atomic I coadsorbed with Cp on Ru(0001) (Cp preadsorbed at 1.9 per nm²), 1.59 nm² surface supercell | rev-vdW-DF2 | smallest bond length between I of the adsorbate and Ru of the surface: 2.75 Å